First-principles data

- IrCu (space group R-3m), (11-20) slab, film thickness 8.0 Å: r²SCAN work function Φ 4.61 eV
- Pt1 Re2 Ru1 Si2(100) slab (space group Pmn21), 3.9 Å thick: GGA-PBE work function Φ 4.78 eV
- Nb2CN (space group P3m1), (11-20) surface, 8.1 Å film: GGA-PBEsol work function Φ 3.93 eV
- TiMoN2 (space group P-3m1), (10-10) surface, 4.9 Å film: r²SCAN work function Φ 4.30 eV
- W3Mn (space group R-3m), (0001) surface, 4.5 Å film: DFT-LDA work function Φ 4.29 eV
- Hf$_{4}$PdCd (space group C2/m), (100) slab, film thickness 17.8 Å: r²SCAN work function Φ 3.99 eV
- Th2S3-type dititanium trioxide, (001) slab, film thickness 16.4 Å: GGA-PBE (remark: doubtful) work function Φ 3.48 eV [experiment: Ti2O3 (R-3c): work function = 3.9 eV (single crystal, (10-12) face, UHV cleaved)]
- CrPt$_{3}$Se$_{8}$ (space group P2/m), two-dimensional crystal, layer number N = 1: DFT-LDA work function Φ 5.54 eV
- W$_{3}$Re (space group Immm), (010) slab, film thickness 6.6 Å: r²SCAN work function Φ 4.91 eV
- elemental potassium (space group Im-3m), (110) slab, film thickness 18.7 Å: GGA-PBE work function Φ 2.40 eV [experiment: work function = 2.39 eV (single crystal, (110) face)]
- Sn$_{4}$Te$_{3}$S$_{3}$Se$_{2}$, two-dimensional crystal: r2SCAN+D3(BJ) (remark: doubtful) work function Φ 5.28 eV
- MnGa, (101) slab, approx. thickness: 9 Å, orientation: {111} (parent cubic basis), substitution: Al for outermost Ga: GGA-PBEsol work function Φ 4.53 eV
- Ba$_{2}$Ag$_{2}$PBi (space group P-6m2), (11-20) slab, film thickness 7.1 Å: GGA-PBEsol work function Φ 3.66 eV
- hcp zinc metal, (0001) slab, film thickness 9.9 Å: PBE+D3(BJ) work function Φ 4.21 eV [experiment: work function = 4.26 eV ((0001) face, photoelectric)]
- MnNiTe$_{2}$ (space group R-3m), (11-20) slab, film thickness 3.8 Å: GGA-PBEsol (remark: doubtful) work function Φ 4.67 eV
- β-cobalt metal, (111) slab, film thickness 6.0 Å: GGA-PBEsol work function Φ 5.17 eV [experiment: Co (fcc, Fm-3m): work function = 5 eV]
- Cu2TlTe2 (space group I4/mmm), (101) surface, 7.8 Å film: GGA-PBE work function Φ 5.02 eV
- hexagonal close-packed lanthanum metal, (0001) slab, film thickness 18.2 Å: GGA-PBE work function Φ 3.17 eV [experiment: La (phase not stated): work function = 3.3 eV (thermionic)]
- ScInN$_{2}$ (space group C2/m), (010) slab, film thickness 8.0 Å: WC work function Φ 3.98 eV
- HfIrSi$_{2}$ (space group Pmn2$_{1}$), (100) slab, film thickness 8.1 Å: revPBE work function Φ 4.39 eV
- Zr$_{2}$CAl MAX phase (space group P6$_{3}$/mmc), (10-10) slab, film thickness 5.7 Å: r²SCAN work function Φ 4.14 eV
- beta-tin Si (space group I41/amd), (110) surface, 8.5 Å film: GGA-PBE work function Φ 4.64 eV [experiment: Si (Fd-3m): work function = 4.7 eV (single crystal, (110) face, clean reconstructed surface)]
- copper (space group Fm-3m), (111) slab, film thickness 8.4 Å: PBE+D3 work function Φ 4.81 eV [experiment: work function = 4.85 eV ((111) face)]
- CoCuAl$_{2}$, (110) slab, approx. thickness 10 Å, Sn instead of the outermost Al: GGA-PBEsol work function Φ 4.15 eV